Task: estimate the DFT (r2SCAN) result for the recoil ejection of H from the surface of reconstructed amorphous SiO₂ with free OH after addition of HCl at 2.8 per nm² (kick along the outward normal to the H atom and not to its ligands, which has 1 H-Cl bond to the surface or its ligands and lies 0.90 Å below the highest atom, 1.45 nm² cell at 0 K) (remark: a learned potential made the glass).
Answer: length of its H-Cl bond to the surface or its ligands (before the kick) 1.36 Å, pre-kick Bader charge of the kicked H 0.48 e and average Bader charge on the bonded Cl neighbours prior to recoil -0.52 e